Ti4IrRh (P4/mmm) | r2SCAN-L | formation energy -0.68 eV per atom
WNi3 (I4/mmm) | r2SCAN | formation energy -0.04 eV per atom
orthorhombic Hf2O8SiSn (Cmm2, orthorhombic) | LAK (remark: doubtful: it includes the strain energy of another functional's geometry) | formation energy -3.07 eV per atom
trigonal Cl6CsGaSn (P312, trigonal) | r2SCAN+SOC | formation energy -1.46 eV per atom
trigonal S5Se5Sn4Zr (P3m1, trigonal) | rVV10 | formation energy -0.61 eV per atom
trigonal Ga2MgRh2Zn (P-3m1, trigonal) | BEEF-vdW | formation energy -0.46 eV per atom
tetragonal Hf2RuZr (P4mm, tetragonal) | HSE06 | formation energy -0.38 eV per atom
trigonal Cd5HgTe6 (P3m1, trigonal) | r2SCAN+D4 (remark: doubtful: it includes the strain energy of another functional's geometry) | formation energy -0.47 eV per atom
rhombohedral Co3IrSc2 (R-3m, rhombohedral) | LDA (remark: doubtful: it includes the strain energy of another functional's geometry) | formation energy -0.58 eV per atom
monoclinic Hf2S4Se2Zr (Cm, monoclinic) | r2SCAN+rVV10 | formation energy -1.77 eV per atom
Pb4Se3Te (Imm2) | MACE-MPA-0 (machine-learned potential) (remark: doubtful: it relaxed to a cell whose proportions differ from the given one's by over 8%) | formation energy -0.44 eV per atom
trigonal Pt2SrYZn2 (P-3m1, trigonal) | PBEsol | formation energy -0.78 eV per atom
tetragonal Al2GeZr (I4/mmm, tetragonal) | LDA | formation energy -0.51 eV per atom
tetragonal PtRh2Zn (I4/mmm, tetragonal) | AM05 | formation energy -0.19 eV per atom
orthorhombic Al3AsSb2 (Imm2, orthorhombic) | PET-MAD-S 1.6 (machine-learned potential) | formation energy -0.36 eV per atom
Li3ScAs2 (P-3m1) | PET-MAD-S 1.6 (machine-learned potential) | formation energy -1.06 eV per atom
trigonal AlAs2Y (P3m1, trigonal) | vdW-DF2 | formation energy -0.85 eV per atom
monoclinic PbS2Sn (Pm, monoclinic) | r2SCAN+rVV10 | formation energy -0.65 eV per atom
hexagonal Nb2Si (P-62m, hexagonal) | HSE06 | formation energy -0.61 eV per atom
rhombohedral LaRhSi2 (R-3m, rhombohedral) | vdW-DF3-opt1 (remark: doubtful: it includes the strain energy of another functional's geometry) | formation energy -0.92 eV per atom
trigonal AlN3PSb3 (P3m1, trigonal) | r2SCAN+SOC | formation energy 0.18 eV per atom
orthorhombic Al3In3Mg2 (C222, orthorhombic) | PET-OMat-S (machine-learned potential) | formation energy 0.06 eV per atom
monoclinic AgAu2BrSe3Te (Cm, monoclinic) | HSE06 (remark: doubtful: it relaxed to a cell whose proportions differ from the given one's by over 8%) | formation energy -0.09 eV per atom
tetragonal AuBr2Cs3 (I4/mmm, tetragonal) | N12 | formation energy -1.21 eV per atom